{"compound": "Pd7B3", "space_group": "P63mc", "system": "neutral Pd vacancy (site 3 of 3), 40-atom cell, Pd-rich", "method": "r²SCAN", "E_f [eV]": 1.42}